We ran PBEsol on HSE06 geometries on the $\mathrm{H_{i}}$-$\mathrm{Ge_{Al}}$ complex in wurtzite aluminum nitride in #186 (charge -1, spin 1/2, about Cs symmetry, nucleus: N with 3 Al at 1.85 to 1.87 Å and 1 Ge at 2.10 Å, 2.1 Å from the atom with the most spin) (remark: this charge is never the stable one) and found that its isotropic ¹⁴N hfcc is 53.3 MHz, its ¹⁴N anisotropic hyperfine constant b (A∥ = a + 2b) is 5.18 MHz, its ¹⁴N nuclear quadrupole coupling constant is 1.22 MHz and its spin density integrated over the atom's Voronoi cell is 0.120 electrons.